* CrPt5 (P4/mmm), +0.5% biaxial strain in the (001) plane: PBEsol density of states within about 0.2 eV of the Fermi level 1.258 states/eV per atom, spin polarisation near the Fermi level 5.18 %, largest spin moment on one atom 0.479 μB, magnetocrystalline anisotropy (positive for an easy axis) 0.003 meV/atom, magnetocrystalline anisotropy per volume (positive for an easy axis) 0.032 MJ/m³, orbital moment of the most magnetic element 0.012 μB
* Ti4CoNi3Si4 (Pm), -3% uniaxial strain along [010]: PET-OMat-S (machine-learned potential) energy relative to the unstrained cell 5.303 meV/atom, uniaxial stress, positive in tension -4.250 GPa
* As4S4Si3Sn (P1): rev-vdW-DF2 lattice constant a 6.430 Å, lattice constant b 6.778 Å, lattice constant c 7.563 Å, density 3.622 g/cm³, mean distance to the nearest neighbour 2.287 Å
* Au2GaPdSc4 (R-3m): HSE12s volume 19.1 Å³ per atom
* CHfN3Ti3 (P4/mmm), +4.5% uniaxial strain along [110]: HSE06 density of states within about 0.2 eV of the Fermi level 0.293 states/eV per atom, energy relative to the unstrained cell 30.58 meV/atom, uniaxial stress, positive in tension 20.90 GPa
* Hf5Ru3 (P4/mmm): PET-OMAD-S (machine-learned potential) formation energy -0.53 eV per atom
* Cl3CoNa (Cmc2_1): r²SCAN+D3(BJ) mean electron effective mass 3.62 electron masses
* Cu2Ni3Sn2 (C2/m), at 3 GPa: vdW-DF2 volume 17.4 Å³ per atom
* HfMoS6Zr (P312): rev-vdW-DF2 (remark: doubtful: a missing or small moment may come from starting with too little spin, or none) density of states within about 0.4 eV of the Fermi level 0.613 states/eV per atom
* Cd2Hg2MgTe5 (Cm): HSE06 calculated smallest direct gap 1.126 eV
* LuMn2Sn2 (I4/mmm): PBEsol (remark: not the ground state) volume 20.2 Å³ per atom
* CoCuP (F-43m), on the lattice of CoCuAs: PET-OMat-S (machine-learned potential) longitudinal speed of sound in a polycrystal 4.452 km/s, transverse speed of sound in a polycrystal 2.539 km/s, elastic Debye temperature 347.2 K
* HfAuAg4 (F-43m): HSE06 density of states within about 0.2 eV of the Fermi level 0.413 states/eV per atom
* Ir7Ag (Fm-3m): HSE06 Poisson's ratio (Hill average) 0.285, longitudinal speed of sound in a polycrystal 5.209 km/s, transverse speed of sound in a polycrystal 2.855 km/s, elastic Debye temperature 390.4 K
* Al5Y4Zn (Amm2): HSEsol calculated band gap 0.00 eV
* FeRh2Al (P4/mmm): PBEsol+DMFT calculated band gap 0.00 eV
* GeIn4Sb2Se (I-42m): HSE06 calculated smallest direct gap 0.225 eV
* Co4Ge4Pt (I4/mmm): PBEsol volume 12.7 Å³ per atom
* W3Ge4 (I4/mmm): PBEsol (remark: without LO-TO splitting) highest zone-center phonon frequency 265 cm⁻¹
* C12H10Cl2HgN2O4 (P-1): HSE12 calculated band gap 3.85 eV
* Cd2ZnSb2 (P3m1): PBEsol bulk modulus 53 GPa
* alpha-BiFeO3: HSE06 net magnetic moment 0.00 μB per atom [experiment: BiFeO3 (perovskite): saturation moment per atom 0.01 μB (in a saturating field, 5 K, weak ferromagnetism of canted antiferromagnet, epitaxial film, SQUID magnetometry)]
* V3Te (I-42m): HSE06 (remark: doubtful: it includes the strain energy of another functional's geometry) formation energy -0.03 eV per atom
* MoTe2, sheet, +3.2% biaxial strain in its plane: mBEEF (remark: doubtful: the average over energy may be far from the value at the Fermi level itself, and can even change the other way) density of states within about 0.2 eV of the Fermi level 0.150 states/eV per atom